Computed values

Within HSE06 on r2SCAN geometries, a Ga atom (bonded to 4 O; 3.47 Å from the defect) at interstitial H (charge -1; as a hydroxyl; nearest metals In at 2.5 Å, Ga at 2.6 Å, Ga at 2.6 Å, In at 3.0 Å and Ga at 3.2 Å) in a-In-Ga-O (cation ratio In:Ga = 1:5) (remark: such values missed their lab check; a learned potential made the glass; metals trap two of the electrons, and in HSE06 such forms are almost never as stable as charge +1; the sign means little, as η is near 1) is found to have a quadrupole coupling C_Q of ⁷¹Ga of -15.1 MHz.

In on Mo's site in MoP [P-6m2] (rich limits set by the pure elements or spontaneous vacancies, ignoring other compounds) was studied in RPBE on r2SCAN geometries (remark: not checked against measurements), where its solution energy (Mo-rich, In from bulk In) equals 4.16 eV and its solution energy (P-rich, In from bulk In) equals 2.91 eV.

Within transition-state theory on r2SCAN+rVV10, the reaction InCl3(g) → InCl2* + Cl* (dissociative adsorption; InCl2 goes to the Ge rest atom and Cl to the Ge adatom) at an adatom and the nearest rest atom (bare Ge and bare Ge) on clean adatom-covered Ge(111)-(2×2) surface (1.66 nm² cell) (remark: this method missed its lab check on barriers; the saddle may be that of another motion) is found to have a log10 of the rate constant of crossing the barrier in s⁻¹ (from the adsorbed state, 300 °C) of 9.0, a log10 of the rate constant of crossing the barrier in s⁻¹ (from the adsorbed state, 400 °C) of 9.5 and a log10 of the rate constant of crossing the barrier in s⁻¹ (from the adsorbed state, 500 °C) of 9.8.

A Hf atom (bonded to 6 O at 2.04 to 2.24 Å; 3.4 Å from the defect's centre; at the interface) at an O vacancy with added N (charge +3; spin moment 2 μB; 0.1 Å into the amorphous HfO2 from the interface) in a stack of bilayer of a-HfO2 on top of a-InGa3Zn2O8 was studied in r2SCAN ΔSCF on HSE06 geometries (remark: atoms' shifts narrowly missed their lab check; one small model of the interface; the mean of any spin-split line; includes a wider rearrangement of the stack; atoms move off their sites; the frozen core made Hf's shifts 21% too large in test molecules), where its core-level Hf 4f binding-energy shift (relative to the mean line inside the amorphous HfO2 without the defect) equals 0.29 eV.

Within r2SCAN on HSE06 geometries, Mg on Hf's site next to Ta on Hf's site in monoclinic HfO2 [P21/c] (charge -2, spin 1/2, about C1 symmetry, nucleus: O with 1 Ta at 1.98 Å, 1 Hf at 2.00 Å and 1 Mg at 2.04 Å, 1.98 Å from the atom with the most spin) (remark: in a test radical the isotropic part was over 25% off the all-electron value) is found to have an isotropic ¹⁷O hyperfine coupling a of 1.48 MHz and an axial ¹⁷O hyperfine coupling b (A∥ = a + 2b) of -1.64 MHz.

Within rev-vdW-DF2, Al(C2H5)2I* → Al(C2H5)2* + I* on Al/Cu-terminated θ-CuAl2(101) (remark: this method missed its lab check; no saddle was found on the path; the top lies below the separated reactants or products) is found to have an energy of the proposed path's top relative to the gas-phase reactant of -1.66 eV.

Ti on Al's site next to Y on Al's site in wurtzite AlN [P63mc] (charge -1, spin 1, about Cs symmetry, nucleus: Ti with 5 N at 2.04 to 2.69 Å, part of the defect and with the most spin) was studied in DD-PBE0 on HSE06 geometries, where its net spin on the atom (in its Voronoi cell) equals 1.502 electrons.

Ge on Si's site next to Zr on Si's site in alpha-quartz SiO2 [P3221] (net spin 0 μB at charge 0 and 1 μB at charge -1) was studied in HSE06 (remark: the same atoms are lower as another defect; the pair isn't bound at some charges; one vibration describes it poorly; from an extrapolated curve; such values missed their lab check), where its Huang Rhys factor (charge -1, from the geometry of charge 0) equals 120.

Within r2SCAN ΔSCF on r2SCAN+rVV10 geometries, a C atom (bonded to 3 H and N; one of 2 alike) of intact adsorbed HNMe2 on clean (110) surface of tungsten (coverage 0.88 per nm²) (remark: its lab check passed, but had no case like this) is found to have a core-level C 1s binding energy (from the Fermi level, calibrated to one measured line) of 285.76 eV.

Within harmonic transition-state theory on rev-vdW-DF2, the reaction Al(N(CH3)2)* → Al* + N(CH3)2* on Al/Rh-terminated RhAl(110) precovered with 5.9 P per nm² (1.01 nm² cell) (remark: this method missed its lab check on clean surfaces' barriers; the surface itself rearranges; the barrier may be too high, as the path starts above the reactants' lowest state) is found to have a log10 of the forward rate constant in s⁻¹ (200 °C) of -0.9, a log10 of the forward rate constant in s⁻¹ (300 °C) of 1.6, a log10 of the forward rate constant in s⁻¹ (400 °C) of 3.4 and a log10 of the backward rate constant in s⁻¹ (300 °C, per site at unit coverages) of 10.1.

an isolated Hf adatom at a close-packed step edge of Mo(110) was studied in r2SCAN+rVV10 (remark: this method missed its lab check on barriers; the program warned about an electronic state; the slab's magnetism may be an artefact), where its hopping barrier on the upper terrace equals 0.357 eV, its barrier for descending the step by a hop, from its upper edge equals 1.544 eV and its barrier for descending the step by exchange, from its upper edge equals 0.968 eV.

Within HSE06, the Au(Hf) defect in zircon-type HfSiO4 is found to have a lowest stable charge of -3 e.